formula & space group & system & theory & remark & calculated electronic band gap [eV] & expt. \\
\hline
rhombohedral NbKO$_{3}$ & - & (0001) in-plane biaxial strain of -0.8% & GW (G₀W₀@PBE) & - & 3.8 & - \\
Pb$_{2}$TeS & R$\bar{3}$m & (0001) in-plane biaxial strain of +1.5% & PBE0 & - & 1.6 & - \\
W$_{4}$Se$_{7}$Te & Pm & (001) in-plane biaxial strain of +1.6% & PBE+D3(BJ) & - & 0.8 & - \\
MnBr$_{2}$ & - & freestanding sheet & HSE06 & not the ground state & 4.2 & - \\
CuLaOSe & P4/nmm & (001) in-plane biaxial strain of +2% & LDA & - & 1.3 & unstrained CuLaOSe (P4/nmm): band gap 2.8 eV (direct) \\
Mn$_{3}$Zn$_{2}$O$_{8}$ & C2/m & - & PBE0 & doubtful: the step to a band edge, which was taken from another method's bands, may not hold here & 3.8 & - \\
Al$_{7}$Cu$_{4}$Ir & Pmmm & - & r2SCAN & - & 0.0 & - \\
Hg4ZnTe5 & I-4m2 & +2.25% biaxial strain in the (110) plane, other dimensions held & PBE & - & 0.0 & - \\